Simulation summary

zinc-blende gallium antimonide (space group F-43m), P_Ga, neutral charge state by r2SCAN meta-GGA (remark: rough, as its electronic state depends on the k-points) -> off-center displacement of P 0.03 Å
zinc-blende GaAs (space group F-43m), P on Ga's site, charge +2 by r2SCAN meta-GGA -> off-center displacement of P 0.00 Å